DFT results

## TiBr4 adsorbed on amorphous SiO2 with 4.1 OH per nm², coverage 0.69 per nm², intact
r2SCAN+rVV10 results
remark: one small patch, and a learned potential made the glass; the surface is metastable, as it has a lower form
shortest hydrogen bond (O-H···Br, from the surface's H to the acceptor): 2.48 Å
largest change in Br-Ti bond length on adsorption: 0.037 Å